First-principles data

With r2SCAN+rVV10, we obtain for an S monovacancy near the interface of h-BN-capped monolayer MoS₂ (defect depth 1.5 Å from interface 1, host monolayer MoS₂) (remark: one site in one model; one charge is only metastable; includes a wider rearrangement of the stack; a broken-symmetry spin state; the same calculation in HSE06 missed its lab check) an E_t − E_V (-1/-2, ML MoS₂) of 2.04 eV.